| formula | symmetry | case | method | remark | highest phonon wavenumber at q = 0 (without LO–TO splitting) [cm^-1] |
|---|---|---|---|---|---|
| AgTlSe2 | #166 | biaxially strained by +2.4% in the (11-20) plane | GGA-PBEsol | without LO-TO splitting | 146 |
| MgTi2Ir3 | #123 | - | SevenNet-l3i5 (machine-learned potential) | without LO-TO splitting | 284 |
| MgRh2O6 | #162 | - | MACE-MPA-0 (machine-learned potential) | without LO-TO splitting | 556 |
| B2 CoAl | #221 | under +1.2% shear between [110] and [001] | DFT-LDA | without LO-TO splitting | 361 |